Calculated properties

1. RuPt2Al4 [C2/m]: PBEsol magnetization M 0.04 μB per atom
2. Rb2CoF6 [Fm-3m], -2.4% uniaxial strain along [001]: PBEsol magnetization M 0.11 μB per atom